First-principles data

ZnTe in F-43m, No. 216 (ε_biax = +1.5% in the (001) plane) was studied in DFT-PBEsol, where its energy relative to the unstrained cell equals 2.379 meV/atom and its mean in-plane stress, positive in tension equals 0.947 GPa.
Within DFT-PBEsol, MnCo7 in P4/mmm, No. 123 (ε_biax = +2% in the (001) plane) is found to have a density of states within about 0.2 eV of the Fermi level of 1.265 states/eV per atom, a spin polarisation near the Fermi level of -60.60 %, a largest spin moment on one atom of 2.848 μB, an energy relative to the unstrained cell of 3.996 meV/atom and a mean in-plane stress, positive in tension of 3.253 GPa.
BaAu2PbO4 in C2/m, No. 12 (ε_biax = -0.75% in the (001) plane) was studied in DFT-PBE, where its longest distance from Ba to its first shell of neighbours equals 2.776 Å and its strain normal to the (001) plane equals 0.777 %.
AuSbO2 in P4mm, No. 99 was studied in r²SCAN+D3(BJ), where its hole mass (harmonic mean over directions) equals 0.567 m_e.
Within DFT-HSE06, MgO in Fm-3m is found to have a calculated band gap of 6.59 eV. In the lab, it shows a band gap of 7.8 eV (magnesia).
Mn2GaSi in Pmn2_1, No. 31 (spin-unpolarized) was studied in DFT-PBE, where its lattice constant a equals 3.968 Å, its lattice constant b equals 5.364 Å, its lattice constant c equals 4.634 Å, its density equals 6.992 g/cm³ and its mean distance to the nearest neighbour equals 2.364 Å.
Within DFT-r2SCAN, CaGe in Cmcm, No. 63 (remark: doubtful: it includes the strain energy of another functional's geometry) is found to have an energy of formation of -0.74 eV/atom.
Within DFT-PBEsol, GaAl2Sb3 in Imm2, No. 44 (+2.25% strain along [010], no Poisson relaxation) (remark: doubtful) is found to have a mean electronic relative permittivity of 14.63 and a long-wavelength refractive index (mean over directions) of 3.825.